Calculated properties

crystal; space group; case; functional; remark; quadrupole coupling eQVzz/h of ⁴⁷Ti [MHz]
rutile TiO2; P4_2/mnm; Ti-site Os (Os_{Ti}), charge +2, spin 1, about C2h symmetry, nucleus: Ti with 6 O at 1.84 to 2.09 Å, 3.05 Å from the atom with the most spin, mean of 2 alike; DD-PBE0 on HSE06 geometries; not checked against measurements; -14.4
monoclinic ZrO2; P2_1/c; complex formed by O-site F and Zr-site Ti (F_{O}–Ti_{Zr}), charge -1, spin 1, on the O site with 3 Zr at a mean 2.09 Å, about C1 symmetry, nucleus: Ti with 6 O at 2.14 to 2.29 Å and 1 F at 2.20 Å, part of the defect and with the most spin; r2SCAN on HSE06 geometries; not checked against measurements; 18.3
4H-SiC; P63mc; S on C's site next to Ti on Si's site, 4H polytype, charge +1, spin 1/2, on the quasi-cubic site of C and the quasi-cubic site of Si, about Cs symmetry, nucleus: Ti with 4 C at 1.97 to 2.40 Å, 1 S at 2.39 Å and 1 Si at 2.64 Å, part of the defect and with the most spin; DD-PBE0 on HSE06 geometries; "not checked against measurements; not fully relaxed"; 39.6
monoclinic HfO2; -; complex formed by O-site S and Hf-site Ti (S_{O}–Ti_{Hf}), charge -1, spin 1/2, on the O site with 3 Hf at a mean 2.08 Å, about C1 symmetry, nucleus: Ti with 5 O at 1.91 to 2.20 Å and 1 S at 2.31 Å, part of the defect and with the most spin; DD-PBE0 on HSE06 geometries; not checked against measurements; 48.2
β-Ga2O3; -; complex formed by Ga-site Li and Ga-site Ti (Li_{Ga}–Ti_{Ga}), charge +2, spin 3/2, on the Ga site with 4 O at a mean 1.84 Å and the Ga site with 6 O at a mean 2.00 Å, about Cs symmetry, nucleus: Ti with 6 O at 1.88 to 2.13 Å, part of the defect, 3.65 Å from the atom with the most spin; r2SCAN on HSE06 geometries; "not checked against measurements; the ground state is unsure; the sign means little, as η is near 1"; 29.6
tetragonal SrTiO3; -; Ti-site Ni (Ni_{Ti}), charge -2, spin 1, about C4h symmetry, nucleus: Ti with 6 O at 1.82 to 2.05 Å, 3.85 Å from the atom with the most spin, mean of 6 alike; r2SCAN on HSE06 geometries; "not checked against measurements; some of the distortion may be the host's own"; -15.0
AlN; -; Al-site Ti (Ti_{Al}), charge -1, spin 1, about C3v symmetry, nucleus: Ti with 4 N at 2.07 to 2.22 Å, part of the defect and with the most spin; DD-PBE0 on HSE06 geometries; not checked against measurements; 4.12
HfZrO4; Pc; N on O's site next to Ti on Hf's site, polar orthorhombic phase, Hf and Zr in alternate (001) planes, charge 0, spin 1/2, on the O site with 2 Hf and 1 Zr at a mean 2.11 Å, about C1 symmetry, nucleus: Ti with 1 N at 1.94 Å and 6 O at 2.02 to 2.32 Å, part of the defect, 1.94 Å from the atom with the most spin; PBEsol on HSE06 geometries; "not checked against measurements; this charge is never the stable one"; 32.2